First-principles data

phonons at Γ and the response to a field (r²SCAN) run on LuN3Zn3 (P6_3/mmc, hexagonal) finished: static dielectric constant used in AMSET = 22.7, effective polar optical phonon energy ħω_po = 63 meV
r2SCAN run on GePd2 (Pnma, orthorhombic) finished: total magnetic moment per atom = 0.00 μB/atom
r²SCAN+rVV10 run on cubic nickel(II) oxide (100) surface finished: surface energy σ = 1.41 J/m2
r2SCAN run on Cd2Zn (Fm-3m, cubic) finished: atomic volume = 21.4 Å³ per atom